Calculations on an In atom (with a share of the trapped electrons; neighbours O at 2.11, 2.18, 2.19 and 2.39 Å; nearest metal In at 2.72 Å; 3.56 Å from the defect) at interstitial H (charge -1; as a hydroxyl; nearest metals Ga at 2.4 Å, Zn at 2.6 Å, In at 2.8 Å, Zn at 3.3 Å and Zn at 3.4 Å) in a-InGaZnO₄ at a low density of 4.75 g/cm³ with LAK on r2SCAN geometries (remark: such values missed their lab check, which had only other elements; a learned potential made the glass; metals trap two of the electrons, and in HSE06 such forms are almost never as stable as charge +1; includes a lasting rearrangement of the glass) yield a ¹¹⁵In quadrupolar coupling constant C_Q of -307 MHz and an asymmetry parameter η of the electric field gradient tensor of 0.53. With LAK on r2SCAN geometries, we obtain for an In atom (bonded to 6 O; 3.70 Å from the defect) at interstitial H (charge -1; as H on metal; nearest metals In at 1.8 Å, In at 2.1 Å, In at 2.8 Å, In at 2.8 Å and In at 2.8 Å) in amorphous In-Ga-Zn oxide (In:Ga:Zn = 10:1:1) (remark: such values missed their lab check, which had only other elements; a learned potential made the glass; usually not the lowest form at this charge) a ¹¹⁵In quadrupolar coupling constant C_Q of 184 MHz.